DFT results

Compound  System  Functional  Remark  Result
silicon (100) surface, 2×1 dimer reconstruction, with one hydrogen atom on each dimer atom  reaction Si-H* + Ru(tmm)(CO)3 → Si-Ru(CO)3(tmm·H)* (Ru(tmm)(CO)3 = tricarbonyl(trimethylenemethane)ruthenium), 1.18 nm² cell  r2SCAN+rVV10  this method missed its lab check on barriers; from a constrained structure, not a true saddle  activation barrier (from the adsorbed state) 1.58 eV; transition-state energy (relative to the separated reactants) 1.19 eV
amorphous SiO$_2$ with a methylated surface, used as a model of SiOCH, having 2.8 Si-CH$_3$ and 1.4 OH per square nanometer  reaction C2H3O2* + NH3 → AcOH + NH2* at a full inhibitor layer of acetic acid (bound by AcOH + OH* → C2H3O2* + H2O; 0.7 per nm²), 1.45 nm² cell  rev-vdW-DF2//r2SCAN+rVV10  r2SCAN+rVV10 missed its lab check on layers' densities and losses; one patch of a glass that a learned potential made; the slab may have a lower form  activation barrier (from the adsorbed state) 0.62 eV; transition-state energy (relative to the separated reactants) 0.27 eV; reaction energy (from the separated reactants to the adsorbed products) -0.12 eV; reaction energy (from the separated reactants to the separated products) 0.35 eV; desorption energy of the gaseous product 0.46 eV